Computed values

| compound | symmetry | system | method | remark | result |
|---|---|---|---|---|---|
| NH₂/NH-terminated β-Si₃N₄(0001) with 6.0 NH₂ nm⁻² and 6.0 NH nm⁻² | - | O atom (in O2; bonded to O) of reacted O3 (split into O2 (on Si) and H2NO (with NH2 from the slab, with no bond to the surface)), adsorbate coverage of 0.67 per nm² | r2SCAN on r2SCAN+rVV10 geometries | other products may be lower | ground-state q_Bader(O) -0.25 e |
| HfZrO4 | Pc | Y on Zr's site next to a vacancy of O, polar orthorhombic phase, Hf and Zr in alternate (001) planes, charge +1, on the O site with 2 Zr at 2.04 to 2.16 Å and 1 Hf at 2.13 Å, atom: O with 2 Hf at 2.11 to 2.22 Å, 1 Zr at 2.19 Å and 1 Y at 2.27 Å, 2.3 Å from the defect | DFT-r2SCAN | - | O Bader charge q (ground state) -1.35 e; Δq_Bader(O) relative to the pristine bulk -0.01 e |
| InGaZnO4 | P2/m | Al on Ga's site next to Li on Zn's site, Ga and Zn ordered in rows, charge -1, atom: O with 1 Ga at 1.85 Å, 1 Zn at 1.95 Å, 1 Al at 1.98 Å and 1 Li at 1.99 Å, 2.0 Å from the defect | DFT-r2SCAN | - | O Bader charge q (ground state) -1.41 e; Δq_Bader(O) relative to the pristine bulk -0.11 e |
| SiO₂(101) (α-cristobalite, single SiOH: 4.9 nm⁻²) | - | surface O atom (bonded to H, and to Si of the adsorbate; accepting an H bond from O, donating an H bond to O; 0.8 Å above the adsorbate-free surface's top heavy atom) beside reacted SiCl2 (turned into Cl2HOSi (with OH from the slab, on Si)), adsorbate coverage of 0.61 per nm² | r2SCAN on r2SCAN+rVV10 geometries | other products may be lower | ground-state q_Bader(O) -1.48 e; O Bader charge (core-hole state, incl. hole charge) -0.89 e |
| monoclinic HfO₂ | P2₁/c | F_{O}–V_{O} complex, charge +1, on the O site with 4 Hf at 2.14 to 2.25 Å and the O site with 3 Hf at 2.04 to 2.14 Å, atom: O with 4 Hf at 2.12 to 2.29 Å, 2.5 Å from the defect | DFT-r2SCAN | - | O Bader charge q (ground state) -1.36 e; Δq_Bader(O) relative to the pristine bulk -0.01 e |
| amorphous Al2O3 between Mo(110) electrodes with 6.2 more O per nm² | - | O atom (bonded to 3 Al at 1.73 to 1.95 Å; 3.4 Å into the amorphous Al2O3 from the electrode's outer plane) in a stack | DFT-r2SCAN | one small model of the interface; the stack has a lower, rebuilt form | q_Bader(O) in the ground state -1.72 e; electron gain Δn at the core-hole site (bands within ~1 eV of EF) 0.00 |
| monoclinic ZrO₂ | - | Cl_{O}–V_{Zr} complex, O site (3 × Zr, 2.05–2.16 Å), q = -3 | DFT-r2SCAN | - | Bader effective charge of an individual O atom at a distance of 3.8 Å from the defect center -1.31 e; Bader effective charge of an individual Zr atom at a distance of 4.1 Å from the defect center 2.60 e |
| TiSi₂ | Cmcm | O trapped at a vacancy of Si, energetically preferred Si site, 1 Si and 2 Ti in the coordination shell of O | DFT-r2SCAN | - | Bader charge on O -1.48 e; QTAIM atomic basin volume of O 11.6 Å³ |
| clean wz-ZnO(101̄0) surface | - | surface O atom (bonded to Mo of the adsorbate; 2.7 Å above the adsorbate-free surface's top heavy atom) beside the adsorbed product of the step MoO2Cl* → MoO2* + Cl* (earlier: MoO2Cl2 dissociates at its bond to Cl), adsorbate coverage of 0.75 per nm² | r2SCAN on r2SCAN+rVV10 geometries | the product may have lower forms | ground-state q_Bader(O) -0.80 e; O Bader charge (core-hole state, incl. hole charge) -0.51 e |
| bare (0001)-oriented ruthenium surface | - | O atom (in C3NiO3; bonded to C; O-C 1.17 Å; one of 2 alike) of the adsorbed product of the step Ni(CO)4 → Ni(CO)3* + CO*, adsorbate coverage of 0.99 per nm² | r2SCAN on r2SCAN+rVV10 geometries | the product may have lower forms | ground-state q_Bader(O) -1.12 e; O Bader charge (core-hole state, incl. hole charge) -0.73 e; Bader electrons gained by the adsorbate upon core-hole creation (overestimates the charge transfer) 0.96 |
| HfO₂ (amorphous) contacted on both sides by TiN(001) | - | O atom (bonded to 4 Hf at 2.04 to 2.83 Å; 2.6 Å from the defect's centre; 4.5 Å into the amorphous HfO2 from the electrode's outer plane) at an O vacancy (4.3 Å into the amorphous HfO2 from the electrode's outer plane) in a stack | DFT-r2SCAN | one small model of the interface; the stack has a lower, rebuilt form | q_Bader(O) in the ground state -1.36 e; electron gain Δn at the core-hole site (bands within ~1 eV of EF) 0.00 |
| hydroxylated α-Al2O3(0001), with 15.3 bridging OH per nm² | - | surface O atom (bonded to 2 Al, and to Zr of the adsorbate; accepting an H bond from O; level with the adsorbate-free surface's top heavy atom) beside the adsorbed product of the step O-H* + ZrCp(NMe2)3 → O-Zr(C5H5)(NMe2)2* + HNMe2, coverage 0.73 per nm² | r2SCAN on r2SCAN+rVV10 geometries | the product may have lower forms | ground-state q_Bader(O) -1.50 e; O Bader charge (core-hole state, incl. hole charge) -0.89 e |
| 2H-AlN | - | point defect O_{N}, charge -1, atom: O with 3 Al at 1.74 to 1.83 Å, part of the defect | DFT-r2SCAN | - | O Bader charge q (ground state) -1.76 e |
| bare (110)-oriented molybdenum surface | - | O atom (in C8H10O2Ru; bonded to C, and to Mo of the surface) of reacted tricarbonyl(2,3-dimethylbutadiene)ruthenium (split into C8H10O2Ru (on Mo) and CO (on Mo)), adsorbate coverage of 0.89 per nm² | r2SCAN on r2SCAN+rVV10 geometries | other products may be lower | ground-state q_Bader(O) -1.16 e; O Bader charge (core-hole state, incl. hole charge) -0.77 e; Bader electrons gained by the adsorbate upon core-hole creation (overestimates the charge transfer) 0.86 |
| Si(100)-(2×1), with one H on each dimer atom | - | O atom (in Cl2HMoO; bonded to Mo) of reacted MoO2Cl2 (split into Cl2HMoO (with H from the slab, on Si) and O (on Si)), coverage 0.85 per nm² | r2SCAN on r2SCAN+rVV10 geometries | other products may be lower; less sure, as electrons probably drifted into a level that the hole pulls down | O Bader charge (core-hole state, incl. hole charge) -0.52 e; Bader electrons gained by the adsorbate upon core-hole creation (overestimates the charge transfer) 0.60 |
| cubic In₂O₃ | - | point defect Bi_{In}, charge 0, on the In site with 6 O at 2.13 to 2.23 Å, atom: O with 3 In at 2.13 to 2.23 Å and 1 Bi at 2.33 Å, 2.3 Å from the defect | DFT-r2SCAN | - | O Bader charge q (ground state) -1.27 e; Δq_Bader(O) relative to the pristine bulk 0.02 e |